| crystal | space group | case | functional | result |
|---|---|---|---|---|
| palladium tin antimonide PdSnSb2 | R3m | +0.75% shear strain between [11-20] and [1-100] | PET-MAD-S 1.6 (machine-learned potential) | energy relative to the unstrained structure 0.034 meV atom⁻¹; shear stress τ 0.068 GPa |
| AlB2N3 | P63mc | +1% biaxial strain in the (0001) plane, other dimensions held | PBEsol | energy relative to the unstrained structure 3.109 meV atom⁻¹; mean in-plane normal stress in the tension-positive convention 6.768 GPa |
| ordered Cd0.25Zn0.75Se | P-43m | +1.6% biaxial strain in the (001) plane, other dimensions held | MACE-MPA-0 (machine-learned potential) | energy relative to the unstrained structure 4.306 meV atom⁻¹; mean in-plane normal stress in the tension-positive convention 1.643 GPa |
| titanium tin selenide TiSn3Se8 | C2/m | -1% biaxial strain in the (100) plane | r2SCAN+D3(BJ) | energy relative to the unstrained structure 1.942 meV atom⁻¹; mean in-plane normal stress in the tension-positive convention -1.178 GPa |